crystal  symmetry  theory  result
YMgAlGe2  P3m1  r²SCAN  Ge 4p orbital occupancy per atom 3.6; mean energy of the filled germanium 4p states measured from the Fermi level -2.69 eV
Sn<sub>3</sub>Pt<sub>3</sub>CeLa<sub>2</sub>  Amm2, #38  r²SCAN  Sn 5p orbital occupancy per atom 2.7; mean energy of the filled tin 5p states measured from the Fermi level -3.13 eV